Simulation summary

[RPBE//rev-vdW-DF2] Al(C2H5)2Cl* dissociating to Al(C2H5)2* + Cl* on Al/Cu-terminated θ-CuAl2(101) (remark: this method puts whole depositions too far uphill): reaction energy (each species adsorbed separately) = 0.06 eV